Calculated properties

PET-MAD-S 1.6 (machine-learned potential) predicts that HfTiCAs in P6₃mc, No. 186 has a c44 of 157.1 GPa, a Poisson's ratio (Voigt–Reuss–Hill average) of 0.183, an isotropic aggregate VP of 6.068 km s⁻¹, a transverse sound velocity vt of the polycrystalline aggregate of 3.780 km s⁻¹ and an elastic-constant Debye temperature TD of 508.2 K.
HSE gives Ga2SbSe in R-3m a formation enthalpy of -0.1 eV/atom.